First-principles data

| compound | system | functional | remark | result |
|---|---|---|---|---|
| amorphous InGaZnO4 with 6.9 OH groups/nm² | C atom (in C6H17HfN2O; bonded to 3 H and N; C-N 1.47 Å) of the adsorbed product of the step O-Hf(NEtMe)3* + H2O → O-Hf(NEtMe)2(OH)* + HNEtMe (earlier: Hf(NEtMe)4 binds at O-H and loses NEtMe as HNEtMe), coverage 0.86 per nm² | r²SCAN+rVV10 | one small patch, and a learned potential made the glass; the surface is metastable, as it has a lower form; the product may have lower forms | bond length d(C-H) 1.09 Å; perpendicular height above the outermost heavy atom of the adsorbate-free substrate 1.5 Å |
| hydroxylated monoclinic HfO2(-111), with 2.3 terminal OH and 2.3 bridging OH per nm² | C atom (in a molecule with no bond to the surface; bonded to H, 2 C and Ru; one of 8 alike) of intact adsorbed Ru(EtCp)2, coverage 0.76 per nm² | r²SCAN+rVV10 | - | bond length d(C-H) 1.08 Å; r(C-C) 1.43 Å; bond length d(C-Ru) 2.17 Å; perpendicular height above the outermost heavy atom of the adsorbate-free substrate 3.8 Å |
| a-SiO2 terminated by OSi(CH3)3 (2.1 nm⁻²) and OH (2.1 nm⁻²) | C atom (in C3H6O2; bonded to 2 H and 2 C) of reacted EtCOOH (turned into C4H9O2 (with CH3 from the slab, on Si)), coverage 0.69 per nm² | r²SCAN+rVV10 | one small patch, and a learned potential made the glass; the surface is metastable, as it has a lower form; other products may be lower | bond length d(C-H) 1.09 Å; d_min(C–C) 1.52 Å; longest C–C bond length 1.53 Å; perpendicular height above the outermost heavy atom of the adsorbate-free substrate 0.1 Å |
| clean Cu(111) | C atom (bonded to H, 2 C and In; one of 3 alike) of intact adsorbed InCp, coverage 1.14 per nm² | r²SCAN+rVV10 | - | bond length d(C-H) 1.08 Å; d_min(C–C) 1.42 Å; longest C–C bond length 1.43 Å; bond length d(C-In) 2.49 Å; perpendicular height above the outermost heavy atom of the adsorbate-free substrate 4.3 Å |
| 0.25 ML O(fcc)/Ir(111)-(2×2) | C atom (bonded to 2 H, N and C; C-N 1.47 Å, C-C 1.52 Å) of intact adsorbed SiH3(NEt2), coverage 0.98 per nm² | r²SCAN+rVV10 | at best metastable, as a reacted form is lower | bond length d(C-H) 1.09 Å; perpendicular height above the outermost heavy atom of the adsorbate-free substrate 3.3 Å |
| Mo(110)-(2×1) with 0.5 ML of O in threefold hollow sites | C atom (in C2H6In; bonded to 3 H and In; one of 2 alike) of the adsorbed product of the step InMe3 → InMe2* + Me*, coverage 0.89 per nm² | r²SCAN+rVV10 | the product may have lower forms | bond length d(C-H) 1.09 Å; bond length d(C-In) 2.14 Å; perpendicular height above the outermost heavy atom of the adsorbate-free substrate 2.4 Å |
| bare Rh(111) | C atom (in C2H5; bonded to 3 H and C; one of 2 alike) of the adsorbed product of the step ZnEt* → Zn* + Et* (earlier: ZnEt2 dissociates at its bond to Et), coverage 1.01 per nm² | r²SCAN+rVV10 | the product may have lower forms | bond length d(C-H) 1.10 Å; r(C-C) 1.51 Å; perpendicular height above the outermost heavy atom of the adsorbate-free substrate 2.8 Å |
| amorphous Al2O3 with 7.2 OH per nm² | C atom (bonded to 3 H and C; 2.6 Å above the adsorbate-free surface's top heavy atom) of intact adsorbed Zr(NEtMe)4, coverage 0.45 per nm² | r²SCAN+rVV10 | one small patch, and a learned potential made the glass; the surface is metastable, as it has a lower form; at best metastable, as a reacted form is lower; a bond of the surface opens | bond length d(C-H) 1.09 Å; r(C-C) 1.53 Å |
| clean Cu2O(111) slab | C atom (bonded to 3 H and C) of intact adsorbed acetic acid, coverage 0.81 per nm² | r²SCAN+rVV10 | another termination may be more stable; the surface is metastable, as it has a lower form; includes a rearrangement of the slab | bond length d(C-H) 1.09 Å; r(C-C) 1.49 Å; perpendicular height above the outermost heavy atom of the adsorbate-free substrate 3.6 Å |
| hydroxylated anatase TiO2(001), with 4.7 terminal OH per nm² | C atom (bonded to H, N and C; one of 2 alike) of intact adsorbed pyridine, coverage 0.78 per nm² | r²SCAN+rVV10 | the real surface's full reconstruction is left out | bond length d(C-H) 1.08 Å; bond length d(C-N) 1.34 Å; r(C-C) 1.38 Å; perpendicular height above the outermost heavy atom of the adsorbate-free substrate 1.3 Å |
| AlN(0001) with 0.75 ML OH and 0.25 ML H2O together capping every top Al atom | C atom (in C2H8N, which has no bond to the surface; bonded to 3 H and N; one of 2 alike) of reacted HNMe2 (turned into C2H8N (with H from the slab, with no bond to the surface)), coverage 1.00 per nm² | r²SCAN+rVV10 | the slab has an unscreened polarization field; the surface is metastable, as it has a lower form; other products may be lower | bond length d(C-H) 1.09 Å; bond length d(C-N) 1.47 Å; perpendicular height above the outermost heavy atom of the adsorbate-free substrate 2.6 Å |